Simulation summary

A Ga atom (bonded to 5 O; 2.75 Å from the defect) at an O vacancy holding one H (charge -1; as H on metal; the missing O was bonded to 1 In, 1 Ga and 1 Zn; nearest metals In at 1.9 Å, Ga at 2.1 Å, Zn at 2.1 Å, Ga at 2.8 Å and Ga at 3.2 Å) in amorphous form of InGaZnO4 was studied in LAK on r2SCAN geometries (remark: such values missed their lab check; a learned potential made the glass; it may ionize in a larger cell; metals trap two of the electrons, and in HSE06 such forms are almost never as stable as charge +1), where its quadrupole coupling C_Q of ⁷¹Ga equals 18.9 MHz.